Calculated properties

crystal	system	functional	remark	result
gaseous RuF(CO)2	name: dicarbonylfluororuthenium	ωB97M-V//ωB97X-D3(BJ)	not checked against measurements	vertical ionization potential 9.77 eV; VEA 2.19 eV; anion vertical detachment energy 2.61 eV
gaseous CHF2CHF2	name: 1,1,2,2-tetrafluoroethane	B2GP-PLYP-D3(BJ)//ωB97X-D3(BJ)	-	vertical ionization potential 12.84 eV; adiabatic ionisation energy 11.51 eV
gaseous RuFCl2	name: dichlorofluororuthenium	r2SCAN-D4//ωB97X-D3(BJ)	not checked against measurements	vertical ionization potential 9.63 eV; VEA 2.54 eV; adiabatic electron affinity (EA_a) 3.12 eV; anion vertical detachment energy 3.74 eV
gaseous Zn(vinyl)2	name: divinylzinc	CCSD(T)//ωB97X-D3(BJ)	not checked against measurements	vertical ionization potential 9.59 eV; adiabatic ionisation energy 9.13 eV
gaseous HfCl(OEt)	name: chloro(ethoxo)hafnium	ωB97M-V//ωB97X-D3(BJ)	not checked against measurements; the spin-orbit correction may lower a closed shell slightly too much	vertical ionization potential 7.41 eV; adiabatic ionisation energy 6.89 eV; VEA 0.48 eV; adiabatic electron affinity (EA_a) 0.66 eV
gaseous GaMe(iPr)	name: isopropyl(methyl)gallium	PBE0-D3(BJ)//ωB97X-D3(BJ)	not checked against measurements	vertical ionization potential 6.74 eV; adiabatic ionisation energy 5.76 eV; VEA 0.55 eV; adiabatic electron affinity (EA_a) 0.96 eV; anion vertical detachment energy 1.23 eV
gaseous Pd(CO)2	name: dicarbonylpalladium	B2GP-PLYP-D3(BJ)//ωB97X-D3(BJ)	not checked against measurements	vertical ionization potential 8.75 eV; adiabatic ionisation energy 8.63 eV; VEA 0.30 eV; adiabatic electron affinity (EA_a) 0.48 eV; anion vertical detachment energy 0.57 eV
gaseous PF5	name: phosphorus pentafluoride	ωB97M-V//ωB97X-D3(BJ)	unsure, as CCSD(T) disagrees	vertical ionization potential 15.15 eV
gaseous Ga(dmae)	name: (2-dimethylaminoethoxo)gallium	B2GP-PLYP-D3(BJ)//ωB97X-D3(BJ)	not checked against measurements	vertical ionization potential 7.85 eV; adiabatic ionisation energy 7.46 eV
gaseous FeMe	name: methyliron	r2SCAN-D4//ωB97X-D3(BJ)	not checked against measurements	vertical ionization potential 7.19 eV; adiabatic ionisation energy 7.17 eV; VEA 0.76 eV; adiabatic electron affinity (EA_a) 0.81 eV; anion vertical detachment energy 0.89 eV
gaseous Si(OMe)3(OPh)	name: trimethoxy(phenoxy)silane	B2GP-PLYP-D3(BJ)//ωB97X-D3(BJ)	not checked against measurements	vertical ionization potential 8.46 eV; adiabatic ionisation energy 7.96 eV
gaseous PhOMe	name: anisole	CCSD(T)//ωB97X-D3(BJ)	-	vertical ionization potential 8.45 eV; adiabatic ionisation energy 8.21 eV